{"formula": "H3PO4-assisted hydrolysis of the Si–O bond in the SiO2 cluster model Si(OH)F2-OSiH3 in aqueous solution", "case": "3 added explicit waters, c(etchant) = 1 mol/L, along the associative path", "xc": "ωB97M-V/SMD//B3LYP-D4", "remark": "this method missed its lab check; in ωB97M-V/SMD it lies below a neighboring minimum, so is no barrier from that side", "Gibbs free energy of TS3 (H transfer) relative to the separated reactants at 25 °C [kJ/mol]": 38.7}